DFT results

HfSc2N3 (space group P-3m1); r²SCAN; V_zz at the Sc nucleus 0.08 ×10²¹ V/m²; scandium electric field gradient (EFG) asymmetry parameter 0.00; size of the Sc NMR quadrupolar coupling C_Q 0.449 MHz; highest pure quadrupole resonance frequency of scandium 0.096 MHz; V_zz at the Hf nucleus 0.44 ×10²¹ V/m²; hafnium electric field gradient (EFG) asymmetry parameter 0.00